{"formula": "MoTc2Ge", "sg": "Fm-3m", "xc": "r2SCAN", "bulk modulus K [GPa]": 274}
{"formula": "AcGe2", "sg": "P6/mmm", "xc": "r²SCAN+rVV10", "bulk modulus K [GPa]": 65}
{"formula": "beta-TeO2", "sg": "Pbca", "xc": "r²SCAN+rVV10", "bulk modulus K [GPa]": 38, "experimental value": "bulk modulus 51.3 GPa (orthorhombic)"}
{"formula": "cubic La3In5O12", "sg": "Ia-3d", "xc": "r2SCAN", "bulk modulus K [GPa]": 131}
{"formula": "hexagonal ScTi2GeN2", "sg": "P63/mmc", "xc": "r2SCAN", "bulk modulus K [GPa]": 192}
{"formula": "orthorhombic K2(NO2)(NO3)", "sg": "Pmc21", "xc": "r2SCAN", "bulk modulus K [GPa]": 19}
{"formula": "Ba2Ca3Si2N6", "sg": "C2/m", "xc": "r2SCAN", "bulk modulus K [GPa]": 87}
{"formula": "orthorhombic Li2In5As3Te4", "sg": "Cmc21", "xc": "r²SCAN+rVV10", "bulk modulus K [GPa]": 38}
{"formula": "hexagonal NaAl2O2N", "sg": "P63/mmc", "xc": "r2SCAN", "bulk modulus K [GPa]": 178}
{"formula": "tetragonal ordered Mg0.5Cd0.5GeP2", "sg": "I-4", "xc": "r²SCAN+rVV10", "bulk modulus K [GPa]": 75}
{"formula": "rhombohedral NiGeO3", "sg": "R-3", "xc": "r²SCAN+U", "bulk modulus K [GPa]": 216}
{"formula": "triclinic NiFeHfTi2Mo18S41", "sg": "P1", "xc": "r2SCAN", "bulk modulus K [GPa]": 49}
{"formula": "trigonal Nb3TeBrCl6", "sg": "P3m1", "xc": "r²SCAN+rVV10", "bulk modulus K [GPa]": 24}
{"formula": "cubic PdAsP", "sg": "P213", "xc": "r2SCAN", "bulk modulus K [GPa]": 136}
{"formula": "monoclinic Ca2Mn2N3", "sg": "C2/m", "xc": "r2SCAN", "bulk modulus K [GPa]": 108}
{"formula": "cubic TaCu3Po4", "sg": "P-43m", "xc": "r2SCAN", "bulk modulus K [GPa]": 32}